Simulation summary

Calculations on ordered SnSe0.5Te0.5 [R-3m, #166] with PBE yield a lowest optical phonon frequency at Γ (imaginary shown as negative) of -45.05 1/cm.

Calculations on LiSrZrNbO6 [F-43m, #216] with SevenNet-l3i5 (machine-learned potential) yield a lowest optical phonon frequency at Γ (imaginary shown as negative) of -206.2 1/cm.

With PBEsol, we obtain for a sheet of Ge2PBr (in-plane εxx = εyy = -1%) a lowest optical phonon frequency at Γ (imaginary shown as negative) of 44.06 1/cm.

Calculations on wurtzite BP with PBE yield a lowest optical phonon frequency at Γ (imaginary shown as negative) of 215.6 1/cm, a mean clamped-ion dielectric constant of 9.098, a n∞ (orientational average) of 3.016 and a birefringence n∥ − n⊥ relative to the optic axis of 0.086. Experimentally, BP (F-43m) has a refractive index of 3.26 (at 514.5 nm, 298 K, Brewster angle). Experimentally, BP (zinc-blende, F-43m) has an electronic permittivity of 8.2.

Calculations on PbSnS2 [Pmm2, #25] with PBEsol yield a lowest optical phonon frequency at Γ (imaginary shown as negative) of -79.55 1/cm.

Calculations on TiSiO4 [F-43m] (+1.5% biaxial strain in the (001) plane, other dimensions held) with PBE yield a lowest optical phonon frequency at Γ (imaginary shown as negative) of 102.6 1/cm, a mean clamped-ion dielectric constant of 2.624, a n∞ (orientational average) of 1.620 and a birefringence n∥ − n⊥ relative to the optic axis of -0.009.

With PET-OMAD-S (machine-learned potential), we obtain for CuIn4GaS8 [F-43m, #216] a lowest optical phonon frequency at Γ (imaginary shown as negative) of 39.54 1/cm.

With MACE-MPA-0 (machine-learned potential), we obtain for Hf2TiCrN4 [P2/m, #10] a lowest optical phonon frequency at Γ (imaginary shown as negative) of 78.11 1/cm.

With PBE, we obtain for BaSrOSe [P4/mmm] a lowest optical phonon frequency at Γ (imaginary shown as negative) of -162.7 1/cm.

Calculations on K2TaSbO6 [Fm-3m, #225] with PET-OMAD-S (machine-learned potential) yield a lowest optical phonon frequency at Γ (imaginary shown as negative) of 138.4 1/cm.

With PET-OMAD-S+D3(BJ) (machine-learned potential), we obtain for H2CdO2 [P-3m1, #164] ((0001) biaxial strain, ε∥ = -2.4%, ε⊥ = 0) a lowest optical phonon frequency at Γ (imaginary shown as negative) of 262.8 1/cm.

Calculations on NaSbSeTe [R3m, #160] with PBEsol yield a lowest optical phonon frequency at Γ (imaginary shown as negative) of 82.33 1/cm.